Computed values

When a Si atom (bonded to 3 O at 1.61 to 1.67 Å and 1 Si at 2.41 Å; 1.5 Å from the defect's centre; 4.2 Å into the amorphous SiO2 from the electrode's outer plane) at an O vacancy (4.1 Å into the amorphous SiO2 from the electrode's outer plane) in a stack of amorphous HfO2 and amorphous SiO2 between TiN(001) electrodes with 1.7 more O per nm² is calculated with LAK ΔSCF on r2SCAN geometries (remark: atoms' shifts narrowly missed their lab check; one small model of the interface; the stack has a lower, rebuilt form; the oxide's binding energies are probably too high), the Si 2p core-electron binding energy (CEBE) from the Fermi level, with one-line calibration to experiment is 103.45 eV.